compound & space group & theory & formation energy [eV/atom] \\
\hline
hexagonal Cs2AgAuTe2 & #187 & r²SCAN & -0.79 \\
half-Heusler LiCdP & #216 & r²SCAN & -0.58 \\